compound  space group  theory  interband ε_2 at 3 eV  interband ε_2 at 5 eV
Ca2MgGe2  P4/mbm  r²SCAN  15  5.1
Y6Sb5Se  C2/m  r2SCAN+rVV10  10  10